Calculated properties

According to r²SCAN+rVV10, one H2S molecule on free-standing monolayer h-BN with a six-atom hole (one ring) whose 6 rim atoms each carry one H (at the transition state for passing through) has a minimum molecule–sheet distance d(S_mol–H_sheet) of 2.18 Å, a longest S-H bond length in the molecule of 1.344 Å, an average in-plane displacement of the opening's nearest atoms away from the guest of 0.24 Å, a maximum displacement d<sub>max</sub> of any atom in the sheet of 1.89 Å, a substrate deformation energy of 1.43 eV and a total spin moment M<sub>s</sub> of 0.00 Bohr magnetons.